{"compound": "Co4Ir3", "space_group": "#139", "method": "DFT-PBEsol", "elastic stiffness coefficient c13 [GPa]": 201.6, "elastic stiffness coefficient c33 [GPa]": 372.9, "elastic stiffness coefficient c44 [GPa]": 211.9, "largest single-site spin moment (m_max) [Bohr magnetons]": 1.510, "Poisson's ratio (Voigt–Reuss–Hill average)": 0.251, "vL (polycrystal) [km/s]": 5.576}
{"compound": "Fe6Nb7", "space_group": "#166", "method": "DFT-PBEsol", "elastic stiffness coefficient c13 [GPa]": 154.4, "elastic stiffness coefficient c33 [GPa]": 262.5, "elastic stiffness coefficient c44 [GPa]": 62.25, "largest single-site spin moment (m_max) [Bohr magnetons]": 1.159, "Poisson's ratio (Voigt–Reuss–Hill average)": 0.344, "vL (polycrystal) [km/s]": 5.880}
{"compound": "Zn4CdS2Te3", "space_group": "#160", "method": "DFT-PBEsol", "elastic stiffness coefficient c13 [GPa]": 34.26, "elastic stiffness coefficient c33 [GPa]": 102.7, "elastic stiffness coefficient c44 [GPa]": 19.83, "Poisson's ratio (Voigt–Reuss–Hill average)": 0.315, "vL (polycrystal) [km/s]": 4.030, "polycrystalline transverse sound velocity [km/s]": 2.093}
{"compound": "NiPt3Co2", "space_group": "#164", "method": "DFT-PBEsol", "elastic stiffness coefficient c13 [GPa]": 145.9, "elastic stiffness coefficient c33 [GPa]": 420.8, "elastic stiffness coefficient c44 [GPa]": 86.64, "largest single-site spin moment (m_max) [Bohr magnetons]": 1.922, "Poisson's ratio (Voigt–Reuss–Hill average)": 0.307, "vL (polycrystal) [km/s]": 4.980}
{"compound": "Cu2Sb-type manganese aluminum germanide", "space_group": "#129", "method": "DFT-r2SCAN", "elastic stiffness coefficient c13 [GPa]": 59.19, "elastic stiffness coefficient c33 [GPa]": 268.2, "elastic stiffness coefficient c44 [GPa]": 68.89, "largest single-site spin moment (m_max) [Bohr magnetons]": 2.583, "Poisson's ratio (Voigt–Reuss–Hill average)": 0.229, "vL (polycrystal) [km/s]": 6.031, "experiment": "ordered moment = 1.7 μB (Cu2Sb type, for Mn, M(I) site)"}
{"compound": "CdRb2Cl2Br2", "space_group": "#139", "method": "DFT (LDA)", "elastic stiffness coefficient c13 [GPa]": 13.51, "elastic stiffness coefficient c33 [GPa]": 44.86, "elastic stiffness coefficient c44 [GPa]": 3.15, "Poisson's ratio (Voigt–Reuss–Hill average)": 0.353, "vL (polycrystal) [km/s]": 3.001, "polycrystalline transverse sound velocity [km/s]": 1.432}
{"compound": "Fe6Ge2P", "space_group": "#189", "method": "DFT-PBEsol", "elastic stiffness coefficient c13 [GPa]": 168.7, "elastic stiffness coefficient c33 [GPa]": 232.8, "elastic stiffness coefficient c44 [GPa]": 110.8, "largest single-site spin moment (m_max) [Bohr magnetons]": 2.263, "Poisson's ratio (Voigt–Reuss–Hill average)": 0.325, "vL (polycrystal) [km/s]": 6.219}
{"compound": "PdCo3", "space_group": "#194", "method": "DFT-PBEsol", "elastic stiffness coefficient c13 [GPa]": 136.6, "elastic stiffness coefficient c33 [GPa]": 426.7, "elastic stiffness coefficient c44 [GPa]": 99.35, "largest single-site spin moment (m_max) [Bohr magnetons]": 1.798, "Poisson's ratio (Voigt–Reuss–Hill average)": 0.312, "vL (polycrystal) [km/s]": 5.894}
{"compound": "CoFe2B2", "space_group": "#127", "method": "DFT-PBEsol", "elastic stiffness coefficient c13 [GPa]": 227.9, "elastic stiffness coefficient c33 [GPa]": 331.3, "elastic stiffness coefficient c44 [GPa]": 210.8, "largest single-site spin moment (m_max) [Bohr magnetons]": 1.621, "Poisson's ratio (Voigt–Reuss–Hill average)": 0.295, "vL (polycrystal) [km/s]": 7.550}
{"compound": "MgTaRh2", "space_group": "P4/mmm", "method": "PBEsol+SOC", "elastic stiffness coefficient c13 [GPa]": 115.0, "elastic stiffness coefficient c33 [GPa]": 164.1, "elastic stiffness coefficient c44 [GPa]": 79.03, "Poisson's ratio (Voigt–Reuss–Hill average)": 0.314, "vL (polycrystal) [km/s]": 4.301, "polycrystalline transverse sound velocity [km/s]": 2.241}
{"compound": "Ni2RhRu", "space_group": "#119", "method": "DFT-PBEsol", "elastic stiffness coefficient c13 [GPa]": 208.1, "elastic stiffness coefficient c33 [GPa]": 438.4, "elastic stiffness coefficient c44 [GPa]": 182.6, "Poisson's ratio (Voigt–Reuss–Hill average)": 0.285, "vL (polycrystal) [km/s]": 6.466, "polycrystalline transverse sound velocity [km/s]": 3.545}
{"compound": "Zn4CdS3Se2", "space_group": "#119", "method": "DFT-PBEsol", "elastic stiffness coefficient c13 [GPa]": 58.74, "elastic stiffness coefficient c33 [GPa]": 94.54, "elastic stiffness coefficient c44 [GPa]": 36.67, "Poisson's ratio (Voigt–Reuss–Hill average)": 0.326, "vL (polycrystal) [km/s]": 4.685, "polycrystalline transverse sound velocity [km/s]": 2.383}
{"compound": "FrICl2", "space_group": "#166", "method": "DFT-PBEsol", "elastic stiffness coefficient c13 [GPa]": 5.39, "elastic stiffness coefficient c33 [GPa]": 27.33, "elastic stiffness coefficient c44 [GPa]": 5.70, "Poisson's ratio (Voigt–Reuss–Hill average)": 0.271, "vL (polycrystal) [km/s]": 2.038, "polycrystalline transverse sound velocity [km/s]": 1.142}
{"compound": "Al2CoTa", "space_group": "#123", "method": "DFT-PBEsol", "elastic stiffness coefficient c13 [GPa]": 132.9, "elastic stiffness coefficient c33 [GPa]": 236.8, "elastic stiffness coefficient c44 [GPa]": 138.1, "Poisson's ratio (Voigt–Reuss–Hill average)": 0.264, "vL (polycrystal) [km/s]": 5.909, "polycrystalline transverse sound velocity [km/s]": 3.345}
{"compound": "MnAl3", "space_group": "P42/mnm", "method": "DFT-PBEsol", "elastic stiffness coefficient c13 [GPa]": 86.16, "elastic stiffness coefficient c33 [GPa]": 134.1, "elastic stiffness coefficient c44 [GPa]": 102.6, "largest single-site spin moment (m_max) [Bohr magnetons]": 0.957, "Poisson's ratio (Voigt–Reuss–Hill average)": 0.236, "vL (polycrystal) [km/s]": 7.575}
{"compound": "RuTaZr", "space_group": "#107", "method": "DFT-PBEsol", "elastic stiffness coefficient c13 [GPa]": 142.6, "elastic stiffness coefficient c33 [GPa]": 269.8, "elastic stiffness coefficient c44 [GPa]": 99.77, "Poisson's ratio (Voigt–Reuss–Hill average)": 0.298, "vL (polycrystal) [km/s]": 5.200, "polycrystalline transverse sound velocity [km/s]": 2.789}